1. BaMoO<sub>4</sub>(112) covered by Bi<sub>2</sub>Se<sub>3</sub>(0001): r²SCAN+rVV10 work of separation 0.344 J/m², shortest distance across 2.87 Å, interface dipole -0.0834 eV